First-principles data

1. outward diffusion of S at the Al-terminated γ-TiAl(110) surface, indices of the four-atom cell, 1.5 S atoms/nm², from its most stable site up to 2.15 Å deep to that on the surface: BEEF-vdW + harmonic transition-state theory on rescaled rev-vdW-DF2 geometries and vibrations (remark: not checked against measurements; metastable, as a structure with a displaced host atom lies lower; the saddle leads to a state with a displaced host atom) log10 of the rate constant in s⁻¹ (200 °C) 6.1, log10 of the rate constant in s⁻¹ (300 °C) 7.3, log10 of the rate constant in s⁻¹ (400 °C) 8.2
2. interstitial H near the Si(111)/Si3N4 interface, 2.4 Å into the Si from interface 2, bonded to 1 Si at charge +1, bonded to 1 Si at charge -1: TASK (remark: one site in one model; shallow levels aren't counted) stable charge across the gap of Si 1 e
3. WCl5 adsorbate on a clean GaN(10-10) substrate, coverage 1.01 per nm², reacted: split into WCl4 (on Ga and N) and Cl (on Ga), 1 W-Cl bond opened: ωB97M-V//r2SCAN+rVV10 (remark: not checked against measurements; other products may be lower) reactive adsorption energy from the gas (negative if exothermic) -4.91 eV
4. CH3CNCH3 adsorbed on Al-terminated NiAl(100): r2SCAN+rVV10//rev-vdW-DF2 (remark: the same calculation in rev-vdW-DF2 missed its lab check) formation energy (against CH4(g), NH3(g) and H2(g)) 1.69 eV